According to PW6B95-D3(BJ)//ωB97X-D3(BJ) (ωB97X-V for some structures), the complex of RuH₂F₃ with AlH₂F formed when RuHF₄ and AlH₃ exchange ligands in the gas phase (quartet) (remark: not checked against measurements) has an enthalpy at 298 K relative to the separated reactants of -207.5 kJ/mol. At the PBE0-D3(BJ)/SMD//B3LYP-D4 with 12 explicit outer waters level, the ionization equilibrium [Ca(HSO₄)(H₂O)₇]⁺ ⇌ H⁺ + [Ca(SO₄)(H₂O)₇] in aqueous media (ligand, in any protonation state: sulfate) (remark: the same calculation in ωB97M-V/SMD missed its lab check; the method's mean absolute error on like measurements is 2.2 log units) shows a pKa at 25 °C of -0.2. According to r2SCAN+rVV10, a 3-atom W cluster on bare monoclinic ZrO2(-111) (lowest flat-lying form) has a shortest W-W distance within the cluster of 2.22 Å, a shortest distance to a surface O atom of 2.04 Å, a net Bader charge on the cluster of 0.89 e, a net Hirshfeld spin moment on the cluster of 0.0 μB and an adhesion energy against the free cluster frozen in this shape (positive if bound) of 6.75 eV. At the PBEsol on HSE06 geometries level, Mn on Al's site in wurtzite AlN (space group P63mc) (charge +2, spin 1, about C3v symmetry, nucleus: Al with 4 N at 1.86 to 2.00 Å, 3.1 Å from the atom with the most spin, mean of 3 alike) shows a quadrupole coupling eQVzz/h of ²⁷Al of 10.7 MHz and a net spin on the atom (in its Voronoi cell) of 0.008 electrons. At the r2SCAN meta-GGA level, an extra Br atom in amorphous TaN (in one cell, at the highest saddle of the easiest endless path, with nearby atoms N 2.36, Ta 2.36, Ta 2.50, Ta 2.83, Ta 2.87 Å away) (remark: a learned potential made the glass) shows a Bader charge of Br of -0.61 e, a rough partial volume of Br of 26.9 Å³ and a largest displacement of a host atom (one of Ta) of 1.82 Å. At the r2SCAN+rVV10 level, layered hexagonal (held flat) AlN with Zn on 8.33% of the cation sites and Hf on 8.33% of the cation sites (clamped to the wurtzite phase's (0001) plane at -3% biaxial strain, one quasi-random Al40Zn4Hf4N48 cell) shows an effective coordination number of Al of 3.2, a mean bond length of Al of 1.770 Å, an effective coordination number of Zn of 3.1, a mean bond length of Zn of 1.865 Å, an effective coordination number of Hf of 3.7 and a mean bond length of Hf of 1.962 Å. At the HSE06 on r2SCAN geometries level, an In atom (bonded to 5 O; to 6 O without the defect; 2.66 Å from the defect) at an O vacancy (charge +2; the missing O was bonded to 4 In; nearest metals In at 2.3 Å, In at 2.7 Å, In at 2.7 Å, In at 2.9 Å and In at 3.5 Å) in amorphous InZnO_x (In/Zn = 5/1) (remark: such values missed their lab check, which had only other elements; a learned potential made the glass; includes a lasting rearrangement of the glass) shows a quadrupole coupling C_Q of ¹¹⁵In of 239 MHz. According to r2SCAN-D4//ωB97X-D3(BJ), the reaction of RhClF₅ with HCl to form RhCl₂F₄ and HF in the gas phase (remark: the same calculation in ωB97M-V missed its lab check on transition metals' reaction enthalpies; a species has a lower, rearranged form) has a reaction enthalpy at 298 K of -30.3 kJ/mol. At the PBEsol on HSE06 geometries level, O on N's site next to a vacancy of B in BN (space group F-43m) (charge 0, spin 1, about C3v symmetry, nucleus: B with 4 N at 1.52 to 1.58 Å, 1.52 Å from the atom with the most spin, mean of 6 alike) shows an isotropic ¹¹B hyperfine coupling a of -5.14 MHz, an axial ¹¹B hyperfine coupling b (A∥ = a + 2b) of 1.29 MHz, a quadrupole coupling eQVzz/h of ¹¹B of -0.48 MHz and a net spin on the atom (in its Voronoi cell) of 0.003 electrons. At the r2SCAN with half a core hole level, an O atom (neighbours Ga at 1.89 Å (which has 5 O), In at 2.16 Å (6 O), In at 2.20 Å (6 O), In at 2.37 Å (5 O)) in amorphous InGaO_x (In/Ga = 1/1) (defect-free, quenched sample 8, 1 eV broadening, energy scale calibrated to ZnO's measured peak) (remark: such values missed their lab check; a learned potential made the glass) shows an onset of the O K-edge absorption (where the cross-section reaches 0.25 Mb) of 532.13 eV, a centroid of the O K-edge absorption (over 528 to 548 eV) of 538.60 eV, a peak energy of the O K-edge absorption (1st of 2 peaks) of 533.8 eV and a peak energy of the O K-edge absorption (2nd of 2 peaks) of 540.0 eV. At the LAK on r2SCAN geometries level, an O atom (bonded to 3 In and 1 Zn; 2.67 Å from the defect) at an O vacancy with one H 2.4 Å away (charge -1; as H on metal; the missing O was bonded to 3 In and 1 Ga; the metals nearest to the vacant site are Ga at 1.4 Å, In at 1.9 Å, In at 2.1 Å, In at 2.5 Å and Ga at 3.4 Å) in amorphous InGaZnO4 (remark: such values missed their lab check; a learned potential made the glass; it may ionize in a larger cell; metals trap two of the electrons, and in HSE06 such forms are almost never as stable as charge +1) shows a quadrupole coupling C_Q of ¹⁷O of 1.48 MHz. According to HSE06 ΔSCF on r2SCAN+rVV10 geometries, a C atom (bonded to 3 H and C; one of 2 alike) of intact adsorbed acetylacetone (enol) on a-HfO₂ with F coverage of 6.7 nm⁻² (coverage 0.84 per nm²) (remark: not checked against measurements; one small patch, and a learned potential made the glass; the surface is metastable, as it has a lower form) has a core-level C 1s binding-energy shift (relative to C bonded to 3 H and C in gaseous Hacac, a mean over 2 such atoms) of 0.47 eV. According to transition-state theory on r2SCAN+rVV10, the reaction O-H* + Si(OMe)4 → O-Si(OMe)3* + MeOH (first ligand exchange) on hydroxylated α-Al₂O₃(0001) with 15.3 bridging OH per nm² (1.37 nm² cell) (remark: this method missed its lab check on barriers) has a log10 of the rate constant of crossing the barrier in s⁻¹ (from the adsorbed state, 100 °C) of 4.1, a log10 of the rate constant of crossing the barrier in s⁻¹ (from the adsorbed state, 200 °C) of 5.8, a log10 of the rate constant of crossing the barrier in s⁻¹ (from the adsorbed state, 300 °C) of 7.0 and a log10 of the rate constant of crossing the barrier in s⁻¹ (from the adsorbed state, 400 °C) of 7.8. According to optB86b-vdW on r2SCAN geometries, vacancy-mediated Hf diffusion in hexagonal molybdenum monocarbide (space group P6̄m2) (on Mo's site, paired with a vacancy of Mo, rich limits set by the pure elements or spontaneous vacancies, ignoring other compounds) (remark: the same calculation in r2SCAN missed its lab check; diffusion in real samples may be far faster) has an activation energy of diffusion with equilibrium vacancies (Mo-rich) of 8.75 eV and an activation energy of diffusion with equilibrium vacancies (C-rich) of 8.30 eV. According to RPBE, In transport along the Σ11 (113)/[11̄0] symmetric tilt grain boundary in face-centred cubic Cu (remark: the same calculation in r2SCAN missed its lab check) has a segregation energy from its most stable site in bulk Cu (negative if bound) of -0.31 eV. At the r2SCAN+rVV10 level, one Br atom on free-standing graphene with a four-atom hole (one C and its three neighbours) whose 6 rim atoms each carry one H (remark: r2SCAN+rVV10 missed the one such barrier measured) shows an energy relative to the free atom (at the transition state for passing through) of 0.84 eV, an energy relative to ½ Br2 (at the transition state for passing through) of 1.99 eV and an energy relative to an adatom on the pristine sheet (at the transition state for passing through) of 1.58 eV. According to binary-encounter-Bethe (BEB) theory on G0W0 levels//ωB97X-D3(BJ), gaseous PH2(NEtMe) (name: (ethylmethylamino)phosphine) (remark: not checked against measurements) has a total electron-impact ionization cross section at 10 eV of 0.232 Å², a total electron-impact ionization cross section at 12 eV of 0.917 Å², a total electron-impact ionization cross section at 15 eV of 2.49 Å², a total electron-impact ionization cross section at 20 eV of 6.07 Å², a total electron-impact ionization cross section at 30 eV of 11.2 Å² and a total electron-impact ionization cross section at 50 eV of 15.2 Å². According to r2SCAN+rVV10, the etch step (*Ge)2(*GeH)GeCl + Cl(g) → (*Ge)2GeCl2 + *GeH• (Cl• breaking the Ge-Ge dimer bond) on (2×1)-reconstructed Ge(100) carrying one H on every dimer atom (1.28 nm² cell) (remark: this method missed its lab check on barriers; a barrierless path may exist; a lower path may exist; its electronic state is in doubt; semilocal DFT tends to lower or remove radicals' barriers; the etchant has already bound at the start; the saddle covers only part of the step; the saddle may be that of another motion) has a reverse barrier of 0.42 eV. According to r2SCAN meta-GGA, Os_Sn in rutile tin(IV) oxide (in its lowest form at each charge) (remark: not checked against measurements) has a relaxation volume (charge +2, Fermi level at the valence band top) of -5.0 Å³, a relaxation volume (charge +2, Fermi level at the conduction band bottom) of 12.1 Å³, a slope of the formation energy with tensile biaxial strain in the (001) plane (charge +2, Fermi level at the valence band top) of 142 meV/% and a slope of the formation energy with tensile strain under uniaxial stress along [100] (charge +2, Fermi level at the valence band top) of 28 meV/%. According to HSE06 on r2SCAN geometries, an O atom (bonded to 3 In and 1 Zn; 3.96 Å from the defect) at interstitial H (charge +1; as a hydroxyl; nearest metals In at 2.6 Å, In at 2.6 Å, In at 2.8 Å, Zn at 2.9 Å and Zn at 3.1 Å) in amorphous InZnO_x (In/Zn = 1/1) (remark: such values missed their lab check; a learned potential made the glass) has a quadrupole coupling C_Q of ¹⁷O of 2.81 MHz. At the B3LYP-D4/C-PCM level, the third transition state in the aqueous cleavage of the Hf-O bond of Hf(OH)3-OHf(OH)3 (a cluster model of HfO2) by oxalic acid (3 further explicit waters, etchant at 1 mol/L, a path on which the metal first binds the new group; at this point: Hf-O breaks) shows a Hf-O distance (bond to the leaving group) of 2.972 Å and a magnitude of the imaginary frequency of 70 cm-1. According to RPBE//rev-vdW-DF2, CH₃CH₂OH* → CH₃CHOH* + H* on Ir(111) with 2.5 nm⁻² of preadsorbed N,N'-dimethylacetamidinate (1.61 nm² cell, Me-amd: N,N'-dimethylacetamidinate) (remark: any barrier to entering the layer is left out) has an energy of the transition state relative to the gas-phase reactant of 1.34 eV. According to binary-encounter-Bethe (BEB) theory on G0W0 levels//ωB97X-D3(BJ), gaseous CpH (name: cyclopentadiene) (remark: not checked against measurements) has an electron energy at the peak of the ionization cross section of 72 eV. At the HSE06-D3(BJ)//r2SCAN+rVV10 level, the etch step (*C)2(*CH)CH + I(g) → (*C)2(*CH)C• + HI(g) (I• taking H) on diamond(100)-(2×1) surface whose dimer atoms each carry one H (1.01 nm² cell) (remark: not checked against measurements; without the halogen atom's spin-orbit coupling) shows a reaction energy (from the separated reactants to the separated products) of 1.26 eV.